First-principles data

[r2SCAN+U] NiV₂O₆ (nickel metavanadate) (space group P4₂/mnm): shortest V–O bond length = 1.82 Å, shortest Ni–O bond length = 2.02 Å
[r2SCAN] Zr₃CuAl₃Si₂ (space group P-62m): shortest Cu–Al bond length = 2.52 Å, shortest Al–Si bond length = 2.58 Å, shortest Zr–Cu bond length = 2.65 Å
[r2SCAN] MgRhPdGe (space group F-43m): shortest Mg–Rh bond length = 2.66 Å, shortest Pd–Ge bond length = 2.66 Å, shortest Rh–Ge bond length = 2.66 Å
[r2SCAN] VNi₂Rh (space group Pmmn): closest Ni–Ni contact distance = 2.49 Å, shortest V–Rh bond length = 2.54 Å
[r2SCAN] Y₄PtAl (space group F-43m): shortest Y–Pt bond length = 2.84 Å, closest Al–Al contact distance = 3.00 Å, shortest Y–Al bond length = 3.32 Å
[r2SCAN] AgGaGe₂O₆ (space group C2/c): shortest Ge–O bond length = 1.72 Å, shortest Ga–O bond length = 1.80 Å, shortest Ag–O bond length = 2.29 Å
[r2SCAN+rVV10] Li2PaSn3Se6 (space group C2/m): shortest Li–Se bond length = 2.83 Å, shortest Pa–Se bond length = 2.85 Å, shortest Sn–Se bond length = 2.93 Å
[r2SCAN] BaHg(SeO₄)₂ (space group R-3): shortest Se–O bond length = 1.65 Å, shortest Hg–O bond length = 2.38 Å, shortest Ba–O bond length = 2.97 Å
[r2SCAN] La3Pt3Si7 (space group Amm2): shortest Pt–Si bond length = 2.41 Å, shortest La–Si bond length = 3.19 Å
[r2SCAN] LaTi₂Ni₂ (space group I4/mmm): shortest Ti–Ni bond length = 2.48 Å, shortest La–Ni bond length = 3.27 Å
[r2SCAN] Ca₃Pt₇Ga₂ (space group R-3m): shortest Pt–Ga bond length = 2.52 Å, closest Pt–Pt contact distance = 2.72 Å, shortest Ca–Pt bond length = 3.16 Å, shortest Ca–Ga bond length = 3.19 Å
[r2SCAN] K2BaHgF6 (space group P21/c): shortest Hg–F bond length = 2.29 Å, shortest Ba–F bond length = 2.55 Å, shortest K–F bond length = 2.64 Å